First-principles data

vdW-DF3-opt1 predicts that tetragonal TiAu4 (space group I4/m, No. 87) (+3% uniaxial deformation along [110]) has an electronic density of states near the Fermi level (within about 0.2 eV) of 0.611 states/eV per atom.

optPBE-vdW gives tetragonal YPdSn2 (space group P4/nmm, No. 129) (remark: doubtful: it includes the strain energy of another functional's geometry) an E_form of -0.7 eV per atom.

DFT (PBEsol) gives WPt2S4Te2 (space group C2/m) a volume of 21 Å^3/atom.

OFR2 gives tetragonal YCoFeGe2 (space group I-4m2, No. 119) a volume of 15 Å^3/atom.